formula & functional & remark & result \\
\hline
orthorhombic SrV2O6 (101) with a low-pressure Mg3BN3 (10-10) overlayer & r2SCAN+rVV10 & - & ideal work of separation (W_sep) 1.16 J/m2; minimum interfacial distance 1.98 angstrom; interfacial dipole shift -0.11 eV \\
Pm-3m Ni3Ge(100) on I4/mmm Bi2O2Se(112) & r2SCAN+rVV10 & this method failed a lab check: work of separation & ideal work of separation (W_sep) 2.15 J/m2 \\
tetragonal Ba2SnO4 (001) with a monoclinic Ni5Ge3 (100) overlayer & r2SCAN+rVV10 & this method failed a lab check: work of separation & ideal work of separation (W_sep) 1.07 J/m2 \\
tetragonal CdSiAs2 (110) with a B3 BeTe (110) overlayer & r2SCAN+rVV10 & - & ideal work of adhesion 1.24 J/m2; minimum distance across the interface 2.19 angstrom; potential step due to the interface dipole 0.00 eV \\